Task: estimate the LAK on r2SCAN geometries result for an In atom (neighbours O at 2.12, 2.15, 2.16, 2.20 and 2.28 Å; nearest metal Ga at 3.19 Å; 2.05 Å from the defect) at an O vacancy (charge +1; the missing O was bonded to 3 In; nearest metals In at 1.9 Å, In at 2.0 Å, In at 2.2 Å, Zn at 3.1 Å and In at 3.2 Å) in amorphous InGaZnO4 (remark: not checked against measurements; a learned potential made the glass; it may ionize in a larger cell; the isotropic part lacks core polarization; this form is never the stable one in HSE06).
Answer: isotropic hyperfine parameter a for In-115 268 MHz, principal value of A(¹¹⁵In) with the smallest magnitude 252 MHz, ¹¹⁵In A-tensor principal value (middle by absolute value) 254 MHz and principal value of A(¹¹⁵In) with the largest magnitude 299 MHz